Calculated properties

When B2 HoZn is calculated with r2SCAN (remark: metallic, and in good metals electrons carry most of the heat), the electronic thermal conductivity κ_e at 300 K estimated using the Wiedemann-Franz law is 16 W/m-K, the B/G is 1.86, the longitudinal sound velocity v_L is 3.68 km/s, the speed of sound (transverse waves) is 2.06 km/s, the Debye velocity is 2.29 km/s, the θ_Debye is 244 K and the lower limit of lattice thermal conductivity is 0.55 W/m-K.

When tetragonal B2Co2Dy (space group I4/mmm, No. 139) is calculated with r2SCAN (remark: metallic, and in good metals electrons carry most of the heat), the electronic thermal conductivity κ_e at 300 K estimated using the Wiedemann-Franz law is 60 W/m-K, the B/G is 1.36, the longitudinal sound velocity v_L is 6.02 km/s, the speed of sound (transverse waves) is 3.67 km/s, the Debye velocity is 4.05 km/s, the θ_Debye is 532 K and the lower limit of lattice thermal conductivity is 1.4 W/m-K.

We ran r2SCAN on Fe2Zn (space group P-3m1) (remark: metallic, and in good metals electrons carry most of the heat) and found that its κ_e at 300 K (Wiedemann–Franz, PBEsol) is 88 W/m-K, its B/G is 2.31, its longitudinal sound velocity v_L is 5.31 km/s, its speed of sound (transverse waves) is 2.79 km/s, its Debye velocity is 3.12 km/s, its θ_Debye is 404 K and its lower limit of lattice thermal conductivity is 1.2 W/m-K.

When tetragonal B2C2La (space group I4/mcm, No. 140) is calculated with r2SCAN (remark: metallic, and in good metals electrons carry most of the heat), the electronic thermal conductivity κ_e at 300 K estimated using the Wiedemann-Franz law is 52 W/m-K, the B/G is 1.44, the longitudinal sound velocity v_L is 7.86 km/s, the speed of sound (transverse waves) is 4.72 km/s, the Debye velocity is 5.22 km/s, the θ_Debye is 686 K and the lower limit of lattice thermal conductivity is 1.9 W/m-K.

We ran r2SCAN on Zr2AlN (space group P63/mmc) (remark: metallic, and in good metals electrons carry most of the heat) and found that its electronic thermal conductivity κ_e at 300 K estimated using the Wiedemann-Franz law is 30 W/m-K, its B/G is 1.45, its longitudinal sound velocity v_L is 7.15 km/s, its speed of sound (transverse waves) is 4.29 km/s, its Debye velocity is 4.74 km/s, its θ_Debye is 556 K and its lower limit of lattice thermal conductivity is 1.4 W/m-K.

We ran r2SCAN on hexagonal ordered TiSb0.5P0.5 (space group P63/mmc, No. 194) (remark: metallic, and in good metals electrons carry most of the heat) and found that its electronic thermal conductivity κ_e at 300 K estimated using the Wiedemann-Franz law is 23 W/m-K, its B/G is 1.58, its longitudinal sound velocity v_L is 6.25 km/s, its speed of sound (transverse waves) is 3.66 km/s, its Debye velocity is 4.06 km/s, its θ_Debye is 461 K and its lower limit of lattice thermal conductivity is 1.1 W/m-K.

We ran r2SCAN on cubic IrSr2 (space group Fm-3m, No. 225) (remark: metallic, and in good metals electrons carry most of the heat) and found that its electronic thermal conductivity κ_e at 300 K estimated using the Wiedemann-Franz law is 17 W/m-K, its B/G is 2.41, its longitudinal sound velocity v_L is 3.14 km/s, its speed of sound (transverse waves) is 1.62 km/s, its Debye velocity is 1.81 km/s, its θ_Debye is 171 K and its lower limit of lattice thermal conductivity is 0.36 W/m-K.

We ran r2SCAN on Ru2Ga3 (space group I4/mmm) (remark: metallic, and in good metals electrons carry most of the heat) and found that its electronic thermal conductivity κ_e at 300 K estimated using the Wiedemann-Franz law is 31 W/m-K, its B/G is 2.58, its longitudinal sound velocity v_L is 5.42 km/s, its speed of sound (transverse waves) is 2.74 km/s, its Debye velocity is 3.07 km/s, its θ_Debye is 382 K and its lower limit of lattice thermal conductivity is 1.1 W/m-K.

When rhombohedral GeInTe2 (space group R-3m, No. 166) is calculated with r²SCAN+rVV10 (remark: metallic, and in good metals electrons carry most of the heat), the κ_e at 300 K (Wiedemann–Franz, PBEsol) is 19 W/m-K, the B/G is 2.18, the longitudinal sound velocity v_L is 3.58 km/s, the speed of sound (transverse waves) is 1.91 km/s, the Debye velocity is 2.13 km/s, the θ_Debye is 210 K and the lower limit of lattice thermal conductivity is 0.45 W/m-K.

We ran r2SCAN on Sc2NiRu (space group P4/mmm) (remark: metallic, and in good metals electrons carry most of the heat) and found that its electronic thermal conductivity κ_e at 300 K estimated using the Wiedemann-Franz law is 110 W/m-K, its B/G is 2.05, its longitudinal sound velocity v_L is 5.80 km/s, its speed of sound (transverse waves) is 3.15 km/s, its Debye velocity is 3.52 km/s, its θ_Debye is 416 K and its lower limit of lattice thermal conductivity is 1.1 W/m-K.

We ran r2SCAN on MgZn2-type BaNa2 (remark: metallic, and in good metals electrons carry most of the heat) and found that its electronic thermal conductivity κ_e at 300 K estimated using the Wiedemann-Franz law is 20 W/m-K, its B/G is 1.73, its longitudinal sound velocity v_L is 2.62 km/s, its speed of sound (transverse waves) is 1.50 km/s, its Debye velocity is 1.66 km/s, its θ_Debye is 137 K and its lower limit of lattice thermal conductivity is 0.24 W/m-K.

When tetragonal AgTi2 (space group I4/mmm, No. 139) is calculated with r2SCAN (remark: metallic, and in good metals electrons carry most of the heat), the electronic thermal conductivity κ_e at 300 K estimated using the Wiedemann-Franz law is 33 W/m-K, the B/G is 2.46, the longitudinal sound velocity v_L is 5.32 km/s, the speed of sound (transverse waves) is 2.73 km/s, the Debye velocity is 3.06 km/s, the θ_Debye is 354 K and the lower limit of lattice thermal conductivity is 0.91 W/m-K.

We ran r²SCAN+rVV10 on rhombohedral BaPtSrZn (space group R3m, No. 160) (remark: metallic, and in good metals electrons carry most of the heat) and found that its κ_e at 300 K (Wiedemann–Franz, r2SCAN) is 20 W/m-K, its B/G is 2.80, its longitudinal sound velocity v_L is 2.53 km/s, its speed of sound (transverse waves) is 1.25 km/s, its Debye velocity is 1.40 km/s, its θ_Debye is 128 K and its lower limit of lattice thermal conductivity is 0.26 W/m-K.

When tetragonal ordered Hf0.5Ti0.5Ag (space group P4mm, No. 99) is calculated with r2SCAN (remark: metallic, and in good metals electrons carry most of the heat), the electronic thermal conductivity κ_e at 300 K estimated using the Wiedemann-Franz law is 39 W/m-K, the B/G is 2.31, the longitudinal sound velocity v_L is 4.32 km/s, the speed of sound (transverse waves) is 2.26 km/s, the Debye velocity is 2.53 km/s, the θ_Debye is 287 K and the lower limit of lattice thermal conductivity is 0.71 W/m-K.

We ran r2SCAN on hexagonal MoRu3 (space group P-6m2, No. 187) (remark: metallic, and in good metals electrons carry most of the heat) and found that its electronic thermal conductivity κ_e at 300 K estimated using the Wiedemann-Franz law is 41 W/m-K, its B/G is 2.09, its longitudinal sound velocity v_L is 6.61 km/s, its speed of sound (transverse waves) is 3.58 km/s, its Debye velocity is 3.99 km/s, its θ_Debye is 493 K and its lower limit of lattice thermal conductivity is 1.3 W/m-K.

We ran r2SCAN on LaCoAl4 (space group Pmma) (remark: metallic, and in good metals electrons carry most of the heat) and found that its electronic thermal conductivity κ_e at 300 K estimated using the Wiedemann-Franz law is 12 W/m-K, its B/G is 1.37, its longitudinal sound velocity v_L is 6.15 km/s, its speed of sound (transverse waves) is 3.74 km/s, its Debye velocity is 4.14 km/s, its θ_Debye is 469 K and its lower limit of lattice thermal conductivity is 1.1 W/m-K.